Simulation summary

crystal; space group; case; experiment; theory; remark; result
wurtzite AlN; P63mc; vacancy on the N sublattice, total spin moment of 0 μB in the -1 charge state and 1 μB in the -2 charge state; -; DFT-r2SCAN; "the spin is unsure; this method missed its lab check"; "(-1/-2) thermodynamic transition level above the valence band edge 4.64 eV; (-1/-2) thermodynamic transition level below the conduction band edge 0.27 eV"
cubic Dy2O3; -; C interstitial defect; -; G0W0 from r2SCAN + r2SCAN relaxation energies; "a lower state may be missing; the host's gap may be too narrow; not converged with the cell's size; not checked against measurements; 4f levels left out"; "(+2/+1) thermodynamic transition level above the valence band edge 3.27 eV; (-1/-2) thermodynamic transition level above the valence band edge 4.78 eV"
diamond cubic Si; Fd-3m; substitutional Ta, ground-state structure at each charge state q; Si (Fd-3m): defect level below the conduction band = 0.22 eV (for Ta, acceptor); DFT-HSE06; -; "(0/-1) thermodynamic transition level above the valence band edge 0.78 eV; dε(0/-1)/dP, referenced to the VBM -4 meV/GPa; rate of change with pressure of EC − ET for the (0/-1) level -14 meV/GPa"
W adatom at the S surface of suspended single-layer Janus 2H-WSSe; -; -; -; r2SCAN+rVV10+SOC; "the same atoms are lower as another defect; such values missed their lab check"; "(-1/-2) thermodynamic transition level above the valence band edge 2.13 eV; (-1/-2) thermodynamic transition level below the conduction band edge -0.55 eV; ε(-1/-2) − E_vac -3.30 eV"
N substitutional at the S site of freestanding single-layer 2H-MoS2; -; -; -; dielectric-dependent range-separated hybrid r2SCAN; such values missed their lab check; "(+1/0) thermodynamic transition level above the valence band edge 0.28 eV; (+1/0) thermodynamic transition level below the conduction band edge 2.48 eV; ε(+1/0) − E_vac -6.38 eV; (0/-1) thermodynamic transition level above the valence band edge 1.39 eV; (0/-1) thermodynamic transition level below the conduction band edge 1.36 eV; ε(0/-1) − E_vac -5.26 eV"
monoclinic ZrO2; P21/c; N substitutional on O, ground-state structure at each charge state q; -; DFT-HSE06; not checked against measurements; "(+4/+2) thermodynamic transition level above the valence band edge 1.51 eV; dε(+4/+2)/dP, referenced to the VBM -17 meV/GPa; rate of change with pressure of EC − ET for the (+4/+2) level 13 meV/GPa"
zinc-blende ZnTe; -; Sn substitutional on Zn; -; DFT-HSE06; spin-orbit coupling matters here, and is left out; "(+2/+1) thermodynamic transition level above the valence band edge 0.73 eV; (+2/+1) thermodynamic transition level below the conduction band edge 1.60 eV; (+1/0) thermodynamic transition level above the valence band edge 1.03 eV; (+1/0) thermodynamic transition level below the conduction band edge 1.30 eV"
hexagonal GaN; -; Ce substitutional on Ga; -; DD-RSH-CAM; "less sure for a partly filled d or f shell; not checked against measurements"; "(+1/0) thermodynamic transition level above the valence band edge 2.54 eV; (+1/0) thermodynamic transition level below the conduction band edge 1.09 eV"